compound & symmetry & system & functional & remark & result \\
\hline
Cd1 Mg1 O3 Zn1 & P3m1, #156 & - & DFT-PBEsol & - & elastic constant C33 221.6 GPa; elastic constant C44 20.35 GPa \\
rock-salt PbSe (001) & - & 9.3 Å film & SCAN & doubtful: it includes the strain energy of another functional's geometry & surface energy 0.3 J/m2 \\